tetragonal NbRu₃Co₂Al₄ (1 1 0) (P4mm), 6.4 Å film by PBEsol (remark: doubtful) -> density of states within about 0.2 eV of the Fermi energy 0.923 states/eV per atom